Simulation summary

rhombohedral BiO2Rb [R-3m]
functional: MACE-MPA-0 (machine-learned potential)
Hill shear modulus: 34.42 GPa
isotropic Young's modulus in the Voigt–Reuss–Hill (VRH) scheme: 87.69 GPa
C11: 120.7 GPa
C12: 42.37 GPa
C13: 36.49 GPa
C33: 110.4 GPa

orthorhombic FeNi6V [Cmmm]
functional: SevenNet-0 (machine-learned potential)
Hill shear modulus: 58.83 GPa
isotropic Young's modulus in the Voigt–Reuss–Hill (VRH) scheme: 157.7 GPa

hexagonal STeW [P6_3mc]
functional: PBE+D3(BJ)
Hill shear modulus: 48.99 GPa
isotropic Young's modulus in the Voigt–Reuss–Hill (VRH) scheme: 115.8 GPa
C11: 196.7 GPa
C12: 33.57 GPa
C13: 14.91 GPa

zinc-blende Si0.5Ge0.5
functional: Tersoff (force field)
Hill shear modulus: 56.96 GPa
isotropic Young's modulus in the Voigt–Reuss–Hill (VRH) scheme: 140.1 GPa
ΔE relative to R-3m: -2.52 meV per atom

α-Sn [Fd-3m]
functional: rVV10
Hill shear modulus: 18.43 GPa
isotropic Young's modulus in the Voigt–Reuss–Hill (VRH) scheme: 47.07 GPa
C11: 52.12 GPa
C12: 26.79 GPa
C44: 23.69 GPa
Poisson's ratio from the Hill-averaged bulk and shear moduli: 0.277
measured: C11 = 69 GPa (cubic, single crystal), C12 = 29.3 GPa (semiconducting form), C44 = 36 GPa (gray tin (α), single crystal); Sn (I41/amd): Young's modulus = 55 GPa (polycrystal, rolled), Poisson's ratio = 0.34 (298 K); Sn (tetragonal, I41/amd): shear modulus = 18 GPa (298 K)

Cu4SSe [Amm2]
functional: PBE
Hill shear modulus: 18.44 GPa
isotropic Young's modulus in the Voigt–Reuss–Hill (VRH) scheme: 48.65 GPa
Poisson's ratio from the Hill-averaged bulk and shear moduli: 0.319
polycrystalline longitudinal sound velocity: 3.493 km s⁻¹
shear sound speed (polycrystalline): 1.800 km s⁻¹
Debye characteristic temperature from elastic data: 230.0 K

rhombohedral AsCrCuI [R3m]
functional: PET-OMat-S (machine-learned potential)
Hill shear modulus: 17.64 GPa
isotropic Young's modulus in the Voigt–Reuss–Hill (VRH) scheme: 47.45 GPa
C11: 74.67 GPa
C12: 33.72 GPa
C13: 42.81 GPa
C33: 70.65 GPa

RuCoNi [I4mm]
functional: MACE-MPA-0 (machine-learned potential)
Hill shear modulus: 120.9 GPa
isotropic Young's modulus in the Voigt–Reuss–Hill (VRH) scheme: 308.0 GPa
C11: 387.8 GPa
C12: 123.3 GPa
C13: 170.2 GPa
C33: 340.3 GPa